PBEsol on HSE06 geometries run on monoclinic hafnium oxide (space group P2₁/c), In–S defect pair (In_Hf–S_O), charge 0, spin 1/2, on the O site with 3 Hf at a mean 2.08 Å, about C1 symmetry, nucleus: O with 2 Hf at 2.06 to 2.07 Å, 1 In at 2.34 Å and 1 S at 2.36 Å, 2.36 Å from the atom with the most spin (remark: this charge is never the stable one) finished: isotropic ¹⁷O hyperfine constant A_iso = -44.0 MHz, electron–nuclear dipolar coupling constant T for ¹⁷O (A∥ = A_iso + 2T) = -50.3 MHz, eQV_zz/h at the ¹⁷O nucleus = -4.14 MHz, integrated spin magnetization in the atom's Voronoi volume = 0.319 electrons
PBEsol on HSE06 geometries run on α-quartz silica, C–Zr defect pair (C_O–Zr_Si), charge +1, spin 1/2, about C1 symmetry, nucleus: O with 2 Si at 1.60 to 1.62 Å, 2.88 Å from the atom with the most spin (remark: a lower, rearranged state exists) finished: isotropic ¹⁷O hyperfine constant A_iso = -5.01 MHz, electron–nuclear dipolar coupling constant T for ¹⁷O (A∥ = A_iso + 2T) = -3.93 MHz, eQV_zz/h at the ¹⁷O nucleus = -4.83 MHz, integrated spin magnetization in the atom's Voronoi volume = 0.023 electrons
DD-PBE0 on HSE06 geometries run on HfZrO₄ (HZO) (space group Pc), Ga–H defect pair (Ga_Hf–Hᵢ), polar orthorhombic phase, Hf and Zr in alternate (001) planes, charge -1, spin 1/2, about C1 symmetry, nucleus: O with 1 H at 1.02 Å, 2 Zr at 2.17 to 2.29 Å and 1 Hf at 2.19 Å, 2.91 Å from the atom with the most spin (remark: this charge is never the stable one) finished: isotropic ¹⁷O hyperfine constant A_iso = -74.1 MHz, electron–nuclear dipolar coupling constant T for ¹⁷O (A∥ = A_iso + 2T) = -14.0 MHz, eQV_zz/h at the ¹⁷O nucleus = -5.18 MHz, integrated spin magnetization in the atom's Voronoi volume = 0.087 electrons
HSE06 run on sapphire (alumina), Ir interstitial defect, charge -2, spin 1/2, about C1 symmetry, nucleus: O with 3 Al at 1.81 to 1.92 Å and 1 Ir at 2.31 Å, part of the defect, 2.31 Å from the atom with the most spin (remark: a lower, rearranged state exists) finished: isotropic ¹⁷O hyperfine constant A_iso = -107 MHz, electron–nuclear dipolar coupling constant T for ¹⁷O (A∥ = A_iso + 2T) = -26.5 MHz, eQV_zz/h at the ¹⁷O nucleus = -3.67 MHz, asymmetry of the EFG tensor = 0.89, integrated spin magnetization in the atom's Voronoi volume = 0.157 electrons, s-projected spin magnetization within the atom's PAW sphere = 0.013 electrons
PBEsol on HSE06 geometries run on rutile (titanium dioxide), Ir atom occupying a Ti lattice site, charge +3, spin 1, about D2h symmetry, nucleus: O with 3 Ti at 1.93 to 2.01 Å, 3.5 Å from the atom with the most spin, mean of 4 alike (remark: the ground state is unsure) finished: isotropic ¹⁷O hyperfine constant A_iso = -0.35 MHz, electron–nuclear dipolar coupling constant T for ¹⁷O (A∥ = A_iso + 2T) = -1.16 MHz, integrated spin magnetization in the atom's Voronoi volume = 0.014 electrons
PBEsol on HSE06 geometries run on MgO (space group Fm-3m), S on O's site, charge +1, spin 1/2, about D2h symmetry, nucleus: O with 6 Mg at 2.11 to 2.18 Å, 2.92 Å from the atom with the most spin, mean of 2 alike finished: isotropic ¹⁷O hyperfine constant A_iso = -10.6 MHz, electron–nuclear dipolar coupling constant T for ¹⁷O (A∥ = A_iso + 2T) = -19.1 MHz, eQV_zz/h at the ¹⁷O nucleus = -1.83 MHz, integrated spin magnetization in the atom's Voronoi volume = 0.123 electrons
PBEsol on HSE06 geometries run on ZrSiO₄ (zirconium silicate) (space group I4₁/amd), vacancy–H defect pair (V_O–Hᵢ), charge 0, spin 1/2, about Cs symmetry, nucleus: O with 1 Si at 1.63 Å and 2 Zr at 2.09 to 2.27 Å, 5.83 Å from the atom with the most spin (remark: this charge is never the stable one) finished: isotropic ¹⁷O hyperfine constant A_iso = -13.4 MHz, electron–nuclear dipolar coupling constant T for ¹⁷O (A∥ = A_iso + 2T) = -0.91 MHz, eQV_zz/h at the ¹⁷O nucleus = -2.66 MHz, integrated spin magnetization in the atom's Voronoi volume = 0.010 electrons
r2SCAN on HSE06 geometries run on β-gallium oxide, Hf–Li defect pair (Hf_Ga–Li_Ga), charge +1, spin 1, on the Ga site with 4 O at a mean 1.84 Å and the Ga site with 6 O at a mean 2.00 Å, about C1 symmetry, nucleus: O with 1 Li at 1.94 Å and 2 Ga at 2.01 to 2.02 Å, with the most spin (remark: in a test radical the isotropic part was over 25% off the all-electron value) finished: isotropic ¹⁷O hyperfine constant A_iso = -49.8 MHz, electron–nuclear dipolar coupling constant T for ¹⁷O (A∥ = A_iso + 2T) = -62.8 MHz
r2SCAN on HSE06 geometries run on HfSiO₄ (hafnium silicate) (space group I4₁/amd), P–P defect pair (P_Si–P_Si), charge +1, spin 1/2, about C1 symmetry, nucleus: O with 1 P at 1.68 Å and 2 Hf at 2.13 to 2.15 Å, 1.68 Å from the atom with the most spin (remark: this charge is never the stable one; in a test radical the isotropic part was over 25% off the all-electron value) finished: isotropic ¹⁷O hyperfine constant A_iso = -155 MHz, electron–nuclear dipolar coupling constant T for ¹⁷O (A∥ = A_iso + 2T) = -26.9 MHz
PBEsol on HSE06 geometries run on monoclinic zirconia (space group P2₁/c), Ni atom occupying a Zr lattice site, charge -2, spin 1, about C1 symmetry, nucleus: O with 2 Zr at 2.01 to 2.09 Å and 1 Ni at 2.11 Å, 2.11 Å from the atom with the most spin finished: isotropic ¹⁷O hyperfine constant A_iso = -22.2 MHz, electron–nuclear dipolar coupling constant T for ¹⁷O (A∥ = A_iso + 2T) = -5.17 MHz, eQV_zz/h at the ¹⁷O nucleus = -2.27 MHz, integrated spin magnetization in the atom's Voronoi volume = 0.059 electrons
r2SCAN on HSE06 geometries run on cassiterite (tin dioxide), Zn atom occupying a Sn lattice site, charge -1, spin 1/2, about Cs symmetry, nucleus: O with 2 Sn at 2.13 to 2.16 Å and 1 Zn at 2.28 Å, with the most spin (remark: in a test radical the isotropic part was over 25% off the all-electron value) finished: isotropic ¹⁷O hyperfine constant A_iso = -90.6 MHz, electron–nuclear dipolar coupling constant T for ¹⁷O (A∥ = A_iso + 2T) = -112 MHz
PBEsol on HSE06 geometries run on rutile germanium dioxide (space group P4₂/mnm), As–F defect pair (As_Ge–F_O), charge +1, spin 1/2, about Cs symmetry, nucleus: O with 3 Ge at 1.87 to 1.91 Å, 4.33 Å from the atom with the most spin, mean of 2 alike (remark: this charge is never the stable one) finished: isotropic ¹⁷O hyperfine constant A_iso = -17.6 MHz, electron–nuclear dipolar coupling constant T for ¹⁷O (A∥ = A_iso + 2T) = -1.88 MHz, eQV_zz/h at the ¹⁷O nucleus = 7.87 MHz, integrated spin magnetization in the atom's Voronoi volume = 0.012 electrons
HSE06 run on wurtzite zinc oxide (space group P6₃mc), Na–S defect pair (Na_Zn–S_O), charge 0, spin 1/2, about C3v symmetry, nucleus: O with 4 Zn at 1.96 to 1.98 Å, 3.21 Å from the atom with the most spin, mean of 3 alike (remark: this charge is never the stable one) finished: isotropic ¹⁷O hyperfine constant A_iso = -8.62 MHz, electron–nuclear dipolar coupling constant T for ¹⁷O (A∥ = A_iso + 2T) = -8.57 MHz, integrated spin magnetization in the atom's Voronoi volume = 0.049 electrons, s-projected spin magnetization within the atom's PAW sphere = 0.001 electrons, p-orbital spin population in the atom's PAW sphere = 0.045 electrons
PBEsol on HSE06 geometries run on cubic Y2O3 (space group Ia-3), Sn on Y's site, charge -2, spin 1/2, on the Y site with 6 O at a mean 2.28 Å, about C3 symmetry, nucleus: O with 3 Y at 2.16 to 2.26 Å, 2.84 Å from the atom with the most spin, mean of 3 alike (remark: this charge is never the stable one) finished: isotropic ¹⁷O hyperfine constant A_iso = -22.7 MHz, electron–nuclear dipolar coupling constant T for ¹⁷O (A∥ = A_iso + 2T) = -3.75 MHz, eQV_zz/h at the ¹⁷O nucleus = -1.55 MHz, integrated spin magnetization in the atom's Voronoi volume = 0.040 electrons
HSE06 run on InGaZnO₄ (IGZO) (space group P2/m), N interstitial defect, Ga and Zn ordered in rows, charge 0, spin 1/2, about Cs symmetry, nucleus: O with 1 Zn at 1.99 Å and 3 In at 2.13 to 2.18 Å, 3.84 Å from the atom with the most spin, mean of 2 alike finished: isotropic ¹⁷O hyperfine constant A_iso = -4.08 MHz, electron–nuclear dipolar coupling constant T for ¹⁷O (A∥ = A_iso + 2T) = -1.38 MHz, eQV_zz/h at the ¹⁷O nucleus = 0.99 MHz, asymmetry of the EFG tensor = 0.68, integrated spin magnetization in the atom's Voronoi volume = 0.007 electrons, s-projected spin magnetization within the atom's PAW sphere = 0.001 electrons
r2SCAN on HSE06 geometries run on hexagonal lanthanum oxide (space group P3̄m1), F–Zr defect pair (F_O–Zr_La), charge +1, spin 1/2, on the O site with 6 La at a mean 2.73 Å, about C1 symmetry, nucleus: O with 1 Zr at 2.14 Å and 3 La at 2.31 to 2.37 Å, 2.14 Å from the atom with the most spin (remark: in a test radical the isotropic part was over 25% off the all-electron value) finished: isotropic ¹⁷O hyperfine constant A_iso = -9.11 MHz, electron–nuclear dipolar coupling constant T for ¹⁷O (A∥ = A_iso + 2T) = -6.29 MHz
HSE06 run on Si₂N₂O (disilicon dinitride oxide) (space group Cmc2₁), F–O defect pair (F_O–O_N), charge +1, spin 1/2, about C1 symmetry, nucleus: O with 3 Si at 1.72 to 1.86 Å, part of the defect, 1.86 Å from the atom with the most spin (remark: this charge is never the stable one) finished: isotropic ¹⁷O hyperfine constant A_iso = -164 MHz, electron–nuclear dipolar coupling constant T for ¹⁷O (A∥ = A_iso + 2T) = -13.4 MHz, eQV_zz/h at the ¹⁷O nucleus = 5.94 MHz, asymmetry of the EFG tensor = 0.29, integrated spin magnetization in the atom's Voronoi volume = 0.108 electrons, s-projected spin magnetization within the atom's PAW sphere = 0.017 electrons